DFT results

V₅CoGe₂ (P4̄m2) by MACE-MPA-0 (machine-learned potential) → c44 77.53 GPa, Poisson's ratio (Voigt–Reuss–Hill average) 0.303, vL (polycrystal) 6.197 km s⁻¹, transverse wave speed cT in a polycrystalline solid 3.294 km s⁻¹, θD from the mean sound velocity 468.1 K
PbH3Br (Cmc21), at 7.5 GPa by HSE06+D3 → CBM effective mass 0.26 m_e
Sn3Ti3CoSeS (P-6) by HISS+SOC → average volume per atom 18.2 Å³/atom
KMnSb (P4/nmm) by evGW@r²SCAN → calculated smallest valence-to-conduction band gap at the same k-point 1.708 eV
Hf₂FeN (P6₃/mmc), lattice fixed to that of Hf₂GaN by rVV10 → total magnetic moment per atom 0.25 μB per atom
BeAg₂SiTe₄ (I4̄2m) by PBEsol → average volume per atom 27.3 Å³/atom
Fr4CdP2 (R-3m) by PET-MAD-S 1.6 (machine-learned potential) → E_f -0.38 eV/atom
BaPd₅ (F4̄3m) by WC (remark: doubtful: it includes the strain energy of another functional's geometry) → E_f -0.15 eV/atom
Sb2S7 (P-1), -3% biaxial strain in the (001) plane by PBE0 → calculated band-gap energy 2.56 eV
Zr₅Al₂Ge₃ (R3̄m) by r²SCAN+D3(BJ)-ATM → electronic DOS in a window of about ±0.2 eV centered on the Fermi energy 0.451 states/eV per atom
ordered Mg₀.₅Zn₀.₅O (Cm) by MACE-MPA-0 (machine-learned potential) → E_f -2.17 eV/atom
MgMnSi (P4/nmm), +1.2% uniaxial strain along [001] by PBEsol → electronic DOS in a window of about ±0.2 eV centered on the Fermi energy 0.512 states/eV per atom, spin polarisation near the Fermi level -4.47 %, max. atomic spin moment ms 1.840 μB, MAE (positive for easy axis) 0.079 meV per atom, Ku 0.828 MJ/m³, atomic orbital magnetic moment (most magnetic element) 0.024 μB
Sr₃Bi₂O₄Te₂ (R3̄m) by rVV10 → bulk modulus B 50 GPa
FeCo₃Au₃ (Cm), uniaxial strain ∥ [100]: +1.5% by PBEsol → unit cell dimension a 11.35 Å, lattice constant b 2.720 Å, lattice constant c 6.602 Å, density 14.36 g/cc, average nearest-neighbor distance 2.499 Å, distance from gold to the closest atom in its first coordination shell 2.628 Å
SbSeO (I4/mmm), lattice fixed to that of BiSeO by LDA → calculated band-gap energy 0.00 eV
W₂Ir₃Co₃ (P6̄m2) by MS2 (remark: doubtful: it includes the strain energy of another functional's geometry) → E_f -0.23 eV/atom
Sc₃YN₂ (P6₃/mmc), at 2 GPa by r²SCAN → calculated band-gap energy 0.00 eV
NbPt₃ (I4/mmm), biaxial ε∥ = +2.4%, (001) plane by AM05 (remark: doubtful: the average over energy may be far from the value at the Fermi level itself, and can even change the other way) → electronic DOS in a window of about ±0.2 eV centered on the Fermi energy 0.499 states/eV per atom
InAlPSb (P3m1) by PBEsol → θD from the mean sound velocity 263.7 K
BaZrN2 (P4/nmm), +3% uniaxial strain along [001] by PET-OMAD-S (machine-learned potential) → strain energy per atom 3.551 meV per atom, longitudinal stress in uniaxial tension (+) or compression (−) 2.143 GPa
La₂Nb₂C₃ (C2/m) by PET-OMat-S (machine-learned potential) (remark: without LO-TO splitting) → highest Γ-point phonon frequency 569 1/cm
Cs₂RbRuF₆ (I4/m) by optB88-vdW (remark: doubtful: it includes the strain energy of another functional's geometry) → E_f -2.80 eV/atom
Ge2SiN4 (I-42d) by r²SCAN → calculated band-gap energy 3.13 eV
MnSe2 (R-3m) by HSE06 → max. atomic spin moment ms 3.667 μB; vs measured: MnSe2 (cubic, Pa-3): ordered moment = 5 μB (for Mn, 4.2 K)